Computed values

free-standing 2H-MoS2 monolayer with Lu at the Mo site by rev-vdW-DF2 (remark: a further charge may be stable) → favored charge state with the Fermi energy at the gap centre -1 e
Si on S's site in free-standing monolayer GaS by DFT-HSE06 → favored charge state with the Fermi energy at the gap centre 0.00 e, highest accessible stable charge state q 1 e, smallest stable q (signed) -1 e
Pb on Te's site in free-standing monolayer 2H-MoTe2 by dielectric-dependent range-separated hybrid r²SCAN → favored charge state with the Fermi energy at the gap centre 0.00 e, highest accessible stable charge state q 1 e, smallest stable q (signed) -1 e
Ni-for-P substitution in suspended monolayer black phosphorus by DFT-HSE06 → favored charge state with the Fermi energy at the gap centre 0.00 e, highest accessible stable charge state q 0.00 e, smallest stable q (signed) -1 e
OH on Se's site in free-standing monolayer WSe2 (2H) under 2% biaxial compression by r²SCAN+rVV10 → favored charge state with the Fermi energy at the gap centre 1 e